[HISS] TiS [I41md], (110) surface, 11.3 Å film: EA = 2.68 eV
[r2SCAN] MgCdZn2Se4 [Cm, #8], (010) slab, 4.1 Å thick film: EA = 3.31 eV
[PBEsol] K4CdBi2 [R-3m, #166], (11-20) slab, 12.2 Å thick film: EA = 2.69 eV
[HLE17] InSbSSe2 [P3m1, #156], atomically thin sheet, 1 layer thick (remark: doubtful): EA = 5.55 eV